First-principles data

## initially pristine (10-10) surface of β-Si3N4 in which 4.5 nitrogen atoms per nm² have each been exchanged for 3 Br, 1.32 nm² supercell
r2SCAN+rVV10 results
remark: a rebuilt layer, which a real surface needn't reach; from a provisional projection
initial mean ICOHP of the Si–N back bonds that survive modification, for surface Si that ends up lifted and bonded to 2 added Br: -8.20 eV
mean ICOHP per surviving Si–N back bond on the modified surface (lifted surface Si bonded to 2 of the added Br atoms): -7.58 eV